Calculated properties

* bare Cu(111), reaction CH3S* + H2O → MeSH + OH* at a full inhibitor layer of methanethiol (bound by MeSH → CH3S* + ½ H2; 6.1 per nm²), 1.48 nm² cell: r2SCAN+rVV10 q_Bader of the reacting S atom at the transition state -0.28 e, q_Bader of the reacting O atom at the transition state -1.19 e, q_Bader of the reacting H atom at the transition state 0.34 e
* bare Mo(110), reaction C4H9S* + H2O → BuSH + OH* at a full inhibitor layer of butanethiol (bound by BuSH → C4H9S* + ½ H2; 5.9 per nm²), 1.54 nm² cell: r2SCAN+rVV10 q_Bader of the reacting S atom at the transition state -0.54 e, q_Bader of the reacting O atom at the transition state -1.22 e, q_Bader of the reacting H atom at the transition state 0.42 e
* bare TiN(100), reaction [C6H5S]* + Ru(tmm)(CO)3 → [C6H5S]Ru(tmm)(CO)2* + CO (Ru(tmm)(CO)3 = tricarbonyl(trimethylenemethane)ruthenium) at a full inhibitor layer of benzenethiol (bound by PhSH → C6H5S* + ½ H2; 2.8 per nm²), less one molecule per cell,, 1.78 nm² cell: r2SCAN+rVV10 (remark: an unconfirmed saddle) q_Bader of the reacting S atom at the transition state -0.41 e, q_Bader of the reacting Ru atom at the transition state 0.85 e, q_Bader of the reacting C atom at the transition state 1.14 e